{"formula": "NiC₂N₂SeS", "sg": "Cm, monoclinic", "xc": "PBEsol+DMFT", "theoretical band gap Eg [eV]": 2.27}
{"formula": "TaAs", "sg": "I4₁md, tetragonal", "case": "uniaxially strained by +1.5% along [001], zero transverse strain", "xc": "AM05", "theoretical band gap Eg [eV]": 0.00}
{"formula": "Ta₂Nb₂CN", "sg": "P3m1, trigonal", "xc": "vdW-DF3-opt1", "theoretical band gap Eg [eV]": 0.00}
{"formula": "Y₃Ag₂Al", "sg": "P3̄m1, trigonal", "xc": "HSE", "theoretical band gap Eg [eV]": 0.00}
{"formula": "Pb₄SSe₂Te", "sg": "R3m, rhombohedral", "case": "3 GPa", "xc": "HSE", "theoretical band gap Eg [eV]": 0.68}
{"formula": "MoIrAl", "sg": "Imma, orthorhombic", "xc": "HISS", "theoretical band gap Eg [eV]": 0.00}
{"formula": "MgCa₂F₆", "sg": "P3̄1m, trigonal", "xc": "rMS-RPBEl", "theoretical band gap Eg [eV]": 7.39}
{"formula": "MgBeCd₄Se₂Te₄", "sg": "C2, monoclinic", "xc": "PBE0", "theoretical band gap Eg [eV]": 2.38}
{"formula": "Nb8Au", "sg": "I4/mmm", "xc": "HSE", "theoretical band gap Eg [eV]": 0.00}
{"formula": "HfSiO₄", "sg": "P6₃mc, hexagonal", "case": "fixed TiSiO₄ cell", "xc": "M08-SO", "theoretical band gap Eg [eV]": 9.10, "measured": "unstrained HfSiO4 (amorphous): band gap 6.0 eV"}
{"formula": "Mg₃CdSe₄", "sg": "R3̄m, rhombohedral", "xc": "HSE", "theoretical band gap Eg [eV]": 1.91}
{"formula": "LaPt₄Pd", "sg": "F4̄3m, cubic", "xc": "HSE", "theoretical band gap Eg [eV]": 0.00}